DFT results

crystal & space group & method & remark & result \\
\hline
α-tungsten monoboride & I4$_1$/amd, #141 & PBEsol + Boltzmann transport & the same calculation in r2SCAN missed its lab check & ρ$_a$(673 K), phonon-limited 34.8 micro-ohm cm; c-axis phonon-limited resistivity at 673 K 48.6 micro-ohm cm; ρ$_{ph}$,avg at 673 K (average over directions) 38.5 micro-ohm cm \\
MoCo$_2$B$_4$ & Immm, #71 & r2SCAN + Boltzmann transport & this method missed its lab check & ρ$_a$(673 K), phonon-limited 29.5 micro-ohm cm; phonon-limited electrical resistivity along b at 673 K 25.2 micro-ohm cm; c-axis phonon-limited resistivity at 673 K 41.0 micro-ohm cm; ρ$_{ph}$,avg at 673 K (average over directions) 30.6 micro-ohm cm \\
CaAu$_2$ & Imma, #74 & PBEsol + Boltzmann transport & the same calculation in r2SCAN missed its lab check & ρ$_a$(673 K), phonon-limited 19.2 micro-ohm cm; phonon-limited electrical resistivity along b at 673 K 34.4 micro-ohm cm; c-axis phonon-limited resistivity at 673 K 25.9 micro-ohm cm; ρ$_{ph}$,avg at 673 K (average over directions) 25.0 micro-ohm cm \\